Q: What does r2SCAN on r2SCAN+rVV10 geometries give for a Mo atom (in Cl2MoO2; bonded to 2 O and 2 Cl, and to 2 F of the surface) of reacted MoO2Cl2 (turned into Cl2FMoO2 (with F from the slab, on F and Ga)) on GaN(10-10), with one F on each top Ga and one H on each top N (surface coverage 1.01 nm⁻²) (remark: other products may be lower)?
A: The initial-state Bader charge of Mo (no core hole) is 2.67 e.